Simulation summary

We ran GGA-PBEsol on CrPt$_{6}$Au (P4/mmm, No. 123) (ferromagnetic order) and found that its theoretical electronic band gap is 0.00 eV.
We ran r²SCAN+D3(BJ) on LaAsO3 (R3m) (remark: doubtful: it relaxed to a cell whose proportions differ from the given one's by over 8%) and found that its volume is 19.5 Å³/atom.
When InGa$_{2}$BSb$_{4}$ (R3m, No. 160) (at 2 GPa) is calculated with PET-OMAD-S (machine-learned potential), the volume is 26.1 Å³/atom.
When ordered Mg$_{0.5}$Zn$_{0.5}$Se$_{0.25}$Te$_{0.75}$ (P$\bar{4}$m2, No. 115) is calculated with GW (G0W0 from HSE06), the strong-absorption onset (α = 10 μm⁻¹) is 3.841 eV, the reflectance at 589 nm is 17.69 %, the RI at 589 nm is 2.452, the extinction coefficient κ (λ = 589 nm) is 0.000, the RI at 193 nm is 2.397 and the extinction coefficient κ (λ = 193 nm) is 2.450.
We ran r2SCAN meta-GGA on CaMnSb2 (P4/nmm) and found that its unit cell dimension a is 4.341 angstrom, its cell parameter along the c axis is 11.11 angstrom, its density ρ is 5.369 g/cm^3 and its average nearest-neighbor distance ⟨d$_{NN}$⟩ is 2.973 angstrom. In experiments on CaMnSb2 (SrZnSb2 type, Pnma), the density is 5.43 g/cm³ (single crystal, X-ray density, X-ray diffraction).
We ran HSE06 hybrid DFT on CrAl (Fd$\bar{3}$m, No. 227) ((110) plane strained biaxially by -1.5%) and found that its theoretical minimum vertical band gap is 1.776 eV and its maximum site-projected spin moment is 2.981 Bohr magnetons.
We ran HSE06 hybrid DFT on Hf$_{2}$TaMoS$_{8}$ (P3m1, No. 156) and found that its theoretical electronic band gap is 0.00 eV.
When CdSc$_{2}$SnO$_{6}$ (R3, No. 146) is calculated with r2SCAN meta-GGA, the G$_{H}$ is 68.43 GPa, the Young's modulus (Voigt–Reuss–Hill average) is 181.3 GPa, the elastic stiffness coefficient c$_{11}$ is 290.3 GPa, the elastic stiffness coefficient c$_{12}$ is 151.8 GPa and the elastic stiffness coefficient c$_{13}$ is 112.9 GPa.